Computed values

Calculations on vacancy-mediated migration of Ga in TaC (tantalum carbide) (Fm-3m) (on C's site, paired with a vacancy of C) with optB86b-vdW on r²SCAN geometries (remark: the same calculation in r2SCAN missed its lab check) yield an Ea for diffusion at constant cv of 3.30 eV.